Simulation summary

ordered Mg<sub>0.5</sub>Cd<sub>0.5</sub>Cu<sub>2</sub>P<sub>2</sub> (space group C2/m, #12) was studied in MACE-MPA-0 (machine-learned potential), where its mean atomic volume equals 16.5 A^3/atom.
Within PET-OMAD-S (machine-learned potential), ordered BaSn<sub>0.25</sub>Ge<sub>0.75</sub>O<sub>3</sub> (space group P1, #1) (-2% biaxial strain in the (001) plane) is found to have a mean atomic volume of 16.8 A^3/atom.
Ca<sub>4</sub>Ir<sub>2</sub>RuPtN<sub>4</sub> (space group Fmmm, #69) was studied in GGA-PBEsol, where its mean atomic volume equals 15.9 A^3/atom.
NOCl (space group Pnma, #62) was studied in HSE06+D3(BJ), where its mean atomic volume equals 18.9 A^3/atom.